Simulation summary

At the MACE-MPA-0 (machine-learned potential) level, Zr<sub>Hf</sub> in rock-salt CHf in Fm-3m (substitution level 1/16) shows an energy of substitution of 0.35 eV.
According to PBE, Zn substituting for Ni in Co3NiFe4 in Im-3m (1 in 4) has an energy of substitution of 0.24 eV.
According to LDA, P substituting for Ge (site 4 of 6) in Ge6Si in C2/m (1 in 36) (remark: doubtful: it includes the strain energy of another functional's geometry) has an energy of substitution of 0.40 eV.
According to SevenNet-l3i5 (machine-learned potential), Se<sub>Br</sub> in BrH<sub>2</sub>LiO in Cmcm (substitution level 1/8) has an energy of substitution of 2.29 eV.
According to LDA, Se<sub>N</sub> in Ga<sub>4</sub>N<sub>3</sub>P in P-43m (substitution level 1/12) (remark: doubtful) has an energy of substitution of 0.55 eV.
At the rSCAN level, Ag<sub>Fe</sub> in FeIn<sub>2</sub>S<sub>4</sub> (iron indium sulfide) in I4<sub>1</sub>/amd (substitution level 1/4) (remark: doubtful: it includes the strain energy of another functional's geometry) shows an energy of substitution of 0.20 eV.
According to LDA, Ge<sub>Ga</sub> (site 1 of 2) in InGa<sub>2</sub>Al<sub>3</sub>N<sub>6</sub> (indium gallium aluminum nitride) in P3m1 (substitution level 1/6) (remark: doubtful: it includes the strain energy of another functional's geometry) has an energy of substitution of 1.73 eV.
According to PBEsol, Ga substituting for Al in Sc3Al2N5 in R-3m (1 in 8) has an energy of substitution of 2.27 eV.
At the revTPSS level, Ga<sub>Sn</sub> in NbSnS<sub>2</sub> (niobium tin sulfide) in P6<sub>3</sub>/mmc (substitution level 1/8) (remark: doubtful: it includes the strain energy of another functional's geometry) shows an energy of substitution of 0.36 eV.
At the PET-OMat-S+D3(BJ) (machine-learned potential) level, Ag<sub>Cu</sub> in chalcopyrite CuInS<sub>2</sub> (substitution level 1/8) shows an energy of substitution of 0.34 eV.
At the PBEsol level, N<sub>B</sub> in AlBMo MAB phase (substitution level 1/10) shows an energy of substitution of 2.96 eV.
According to PBE, Sc substituting for Ti in α-Ti in P63/mmc (1 in 36) has an energy of substitution of 0.22 eV.
According to SevenNet-l3i5 (machine-learned potential), Sb<sub>Si</sub> (next to 4 Si) in ordered Si<sub>0.5</sub>Ge<sub>0.375</sub>Sn<sub>0.125</sub> in P3m1 (substitution level 1/16) has an energy of substitution of 0.45 eV.
According to LDA, Sb<sub>Mg</sub> in KMgScN<sub>2</sub> (potassium magnesium scandium nitride) in P-4m2 (substitution level 1/8) (remark: doubtful: it includes the strain energy of another functional's geometry) has an energy of substitution of 3.62 eV.
According to PBE, In<sub>Hf</sub> (site 1 of 2) in ordered Hf<sub>0.75</sub>Zr<sub>0.25</sub>O<sub>2</sub> in Pmm2 (substitution level 1/6) (remark: doubtful: it includes the strain energy of another functional's geometry) has an energy of substitution of 8.15 eV.
At the PET-MAD-S 1.6 (machine-learned potential) level, Pb substituting for Nb in TaNbC2 in Pmma (1 in 8) shows an energy of substitution of 7.13 eV.